Task: estimate the r²SCAN+rVV10 result for a C atom (bonded to 3 H and Al, and to Hf of the surface) of intact adsorbed AlMe2Cl on bare monoclinic HfO2(-111) (coverage 0.76 per nm²).
Answer: shortest bond length C-H 1.09 Å, longest bond length C-H 1.10 Å, bond length C-Al 2.01 Å, bond length C-Hf (to the surface) 2.81 Å and height above the adsorbate-free surface's top heavy atom 1.9 Å

Q: What does DD-PBE0 on r²SCAN geometries give for an extra Co atom in hydrogenated amorphous silicon carbide (SiC:H) with 42% H (net charge 0, mean of per-cell minimum-energy sites) (remark: not checked against measurements; the glass is a bond-switching model; the glass settled further in some cells)?
A: The solution energy (against a free Co atom) is -1.88 eV.

Q: What does DD-PBE0 on r²SCAN geometries give for an extra La atom in OSG (SiCOH) in which one quarter of the bridges are CH2 (EF = Eg/2 above the VBM) (remark: not checked against measurements; the glass is a bond-switching model)?
A: The most stable charge state is 1 e.

Q: What does r²SCAN give for an ordered alloy with Ge on 1 of 8 Al sites in AlN (P63mc) (wurtzite structure, neutral Al7GeN8 cell of symmetry P3m1, in shear on (10-10) along [-12-10], other stresses relaxed) (remark: run without spin, though a magnetic state lies lower at the highest stress)?
A: The true shear stress (at 17.5% shear strain) is 15.2 GPa, the true shear stress (at 21% shear strain) is 17.1 GPa, the true shear stress (at 24.5% shear strain) is 17.9 GPa and the true shear stress (at 28% shear strain) is 17.6 GPa.

Q: What does CCSD(T)//ωB97X-D3(BJ) give for the gas-phase dissociative ionization e⁻ + Ni(CO)2(OH2) → Ni(CO)2⁺ + H2O + 2 e⁻ (remark: not checked against measurements; some of this molecule's thresholds have a large triples correction)?
A: The thermochemical threshold energy at 0 K is 8.51 eV.

Task: estimate the ωB97X-D3(BJ) result for the transition state of the gas-phase protolysis SiF4 + CH3OH → SiF3OCH3 + HF (singlet path).
Answer: magnitude of the imaginary frequency 791 cm-1 and total Hirshfeld charge on the first reactant's atoms -0.22 e

Q: What does r²SCAN on r²SCAN+rVV10 geometries give for the 180° polarization domain wall on (11-20) in wurtzite-structure Al0.583In0.417N (armchair IDB, one random alloy configuration, 240 sites) (remark: not checked against measurements)?
A: The wall energy is 264 mJ/m² and the mean barrier for the wall to move one step, held flat is 313 mJ/m².

Task: estimate the r²SCAN+rVV10 result for Zn_Al substitutional defect at the 180° DW on (10-10) in wz-AlN (zigzag inversion domain boundary (IDB*), charge state q = -1, one defect per 93 Å² of wall, planar wall motion) (remark: not checked against measurements).
Answer: barrier for the same area of wall without the defect 3.109 eV

Task: estimate the vdW-DF2 result for SiMe2(NMe2)2 adsorbed on TiN(111), with a full layer of O in the places of the next N, and H on one O in three (molecular adsorption, coverage 1.08 nm⁻²) (remark: not checked against measurements; an idealized termination; at best metastable, as a reacted form is lower in r2SCAN+rVV10).
Answer: adsorption energy (negative if bound) -1.01 eV

Q: What does ωB97M-V//ωB97X-D3(BJ) give for gaseous SbO(OH)2 (name: dihydroxooxoantimony) (remark: not checked against measurements)?
A: The vertical ionization energy is 10.55 eV, the adiabatic ionization energy (the cation is rearranged) is 9.19 eV, the vertical electron affinity is 2.89 eV, the adiabatic electron affinity is 3.33 eV and the anion vertical detachment energy is 3.66 eV.

Task: estimate the transition-state theory on rev-vdW-DF2//r²SCAN+rVV10 result for the reaction MoF6 → MoF5* + F* (opening one of the surface's Si-O bonds) on methyl-functionalized amorphous SiO2 (model of SiOCH) with 2.8 Si-CH3/nm² and 1.4 OH/nm² (10 Pa gas pressure, 1.45 nm² cell) (remark: this method missed its lab check on sticking probabilities; one patch of a glass that a learned potential made; the product can fall back, so it assumes a further step that takes 1 s; the slab may have a lower form; with estimated vibrations).
Answer: log10 of the net rate per site in s⁻¹, ignoring competing reactions (150 °C) -10.2, log10 of the net rate per site in s⁻¹, ignoring competing reactions (250 °C) -10.4, log10 of the net rate per site in s⁻¹, ignoring competing reactions (350 °C) -10.9 and log10 of the net rate per site in s⁻¹, ignoring competing reactions (450 °C) -11.3

Task: estimate the harmonic transition-state theory on r²SCAN+rVV10//rev-vdW-DF2 result for the surface reaction SiH3N(CH3)2_ads → N(CH3)2_ads + SiH3_ads on Mo3Si(110), Si termination (remark: the same calculation in rev-vdW-DF2 missed its lab check on barriers; the barrier may be too low, as DFT didn't follow the whole path).
Answer: log10 of the forward rate constant in s⁻¹ (200 °C) -3.1, log10 of the forward rate constant in s⁻¹ (300 °C) -0.1, log10 of the forward rate constant in s⁻¹ (400 °C) 2.0, log10 of the backward rate constant in s⁻¹ (300 °C, per site at unit coverages) 3.1 and log10 of the reaction probability per collision from the gas (300 °C) 0.0

Q: What does HSE give for a platinum substitutional on magnesium in rock-salt magnesium oxide?
A: The distance from the Pt atom to its nearest neighbour, O (charge -1) is 2.24 Å, the displacement of the Pt atom from the lattice site (charge -1) is 0.00 Å, the distance from the Pt atom to its nearest neighbour, O (charge -2) is 2.02 Å and the displacement of the Pt atom from the lattice site (charge -2) is 0.87 Å.

Task: estimate the harmonic transition-state theory on rev-vdW-DF2 result for the elementary step *Al(CH3)2 + *RuCl2(CO)3 → *Al(CH3)2Cl + *RuCl(CO)3 on the Ru(0001) surface (remark: this method missed its lab check on barriers; only an estimate, as no saddle converged).
Answer: log10 of the forward rate constant in s⁻¹ (200 °C, per site at unit coverages) 10.0, log10 of the forward rate constant in s⁻¹ (300 °C, per site at unit coverages) 10.2, log10 of the forward rate constant in s⁻¹ (400 °C, per site at unit coverages) 10.4 and log10 of the backward rate constant in s⁻¹ (300 °C, per site at unit coverages) 8.9

Q: What does B2GP-PLYP-D3(BJ)//ωB97X-D3(BJ) give for gaseous ReCl3⁺ (quartet, cation of: rhenium trichloride) (remark: the doublet is spin-contaminated, so the true gap may differ much)?
A: The electronic energy of the doublet relative to the quartet is 0.53 eV.

Task: estimate the r²SCAN result for a suspended 2.14 nm diameter [100]-oriented nanowire of nickel monoaluminide (No. 221) (88 atoms per unit cell, composition Al44Ni44) (remark: this method missed its lab check on elements' work functions).
Answer: work function 4.53 eV

Q: What does r²SCAN with semicore states give for a Zn atom (bonded to 4 O at 1.92 to 2.05 Å) in amorphous In-Ga-Zn oxide (In:Ga:Zn = 1:1:2) (defect-free, quenched sample 1) (remark: such values missed their lab check; a learned potential made the glass)?
A: The quadrupole coupling C_Q of ⁶⁷Zn is 33.0 MHz.

Task: estimate the CCSD(T)//ωB97X-D3(BJ) result for the gas-phase dissociative electron attachment e⁻ + InMe(PH3) → In(PH3) + CH3⁻ (remark: not checked against measurements).
Answer: thermochemical threshold energy at 0 K 2.24 eV

Q: What does HISS give for substitutional F at the O site in low-density amorphous InGaZnO4 (ρ = 5.53 g/cm³) (O site with In nearest neighbors at 2.13, 2.16, 2.22 and 2.34 Å before doping, EC − EF = 0, energies referred to ½F2 and ½O2) (remark: a learned potential made the glass; not checked against measurements; one site in one model)?
A: The formation energy (charge +1) is -0.36 eV.

Q: What does r²SCAN give for the (31-43) twin boundary in hafnium with the hexagonal close-packed structure (remark: may depend on the cell's size; the boundary is a wide layer)?
A: The radius of the largest interstitial hole, to the nearest nucleus is 2.24 Å.

Q: What does r²SCAN+rVV10 give for bis(ethylcyclopentadienyl)ruthenium adsorbed on a full inhibitor layer of HCOOH (bound by HCOOH → CHO2* + ½ H2; 6.7 per nm²), less one molecule per cell, on bare Cu(111) (1.48 nm² cell) (remark: not checked against measurements)?
A: The molecular adsorption energy (negative if bound) is -0.97 eV.

Task: estimate the harmonic transition-state theory on optB88-vdW//rev-vdW-DF2 result for the CHCHCHCHC_ads → CHCHCHCH_ads + C_ads step on Si-terminated TiSi2(111) with the C54 structure (remark: the same calculation in rev-vdW-DF2 missed its lab check on barriers; the surface itself rearranges).
Answer: log10 of the forward rate constant in s⁻¹ (200 °C) 1.7, log10 of the forward rate constant in s⁻¹ (300 °C) 3.6, log10 of the forward rate constant in s⁻¹ (400 °C) 4.9 and log10 of the backward rate constant in s⁻¹ (300 °C, per site at unit coverages) 5.9

Q: What does GGA-PBEsol give for migration of the Mg_{Al}–Va_{Al} pair in fcc aluminum (path: the lowest for long-range travel) (remark: a rival form or path lies close; this method missed its lab check)?
A: The migration volume (positive if pressure raises the barrier) is 3.2 Å³, the slope of the migration barrier with tensile biaxial strain in the (111) plane (minimum over orientations) is -19 meV/%, the slope of the migration barrier with tensile biaxial strain in the (111) plane (maximum over orientations) is -17 meV/%, the slope of the migration barrier with tensile strain under uniaxial stress along [100] (minimum over orientations) is -49 meV/% and the slope of the migration barrier with tensile strain under uniaxial stress along [100] (maximum over orientations) is 20 meV/%.

Task: estimate the transition-state theory on r²SCAN+rVV10 result for the reaction Si-C + H2O → Si-OH + H-C of one molecule with one Si-C bond in hydrogenated amorphous silicon carbonitride (SiCN:H) with 21% H (modelled as Si46N32C26H28) (at one 1.9 Å bond picked as typical, with the attacked Si bonded to 2 N and 2 C, and the leaving C to 2 H and 2 Si at angles of 107°, 110° and 112° to the bond) (remark: not checked against measurements; the glass is a bond-switching model; other bonds change too; this glass's gap and easiest reactions may be those of defects; includes the molecule's move from another atom, where it may react more easily; no tunnelling or back reaction).
Answer: log10 of the rate constant in s⁻¹ (once the molecule is beside the bond, 400 °C) 2.9 and log10 of the rate constant in s⁻¹ (once the molecule is beside the bond, 900 °C) 7.4